Calculated properties

PBEsol on HSE06 geometries predicts that the Co interstitial (Coᵢ) in diamond-cubic Ge in Fd3̄m (at the measured lattice, charge +1, spin 1, about Td symmetry, nucleus: Ge with 4 Ge at 2.45 to 2.49 Å and 1 Co at 2.85 Å, 2.85 Å from the atom with the most spin, mean of 6 alike) (remark: the isotropic part lacks core polarization) has an isotropic ⁷³Ge hyperfine coupling a of -5.07 MHz and an axial ⁷³Ge hyperfine coupling b (A∥ = a + 2b) of 0.31 MHz.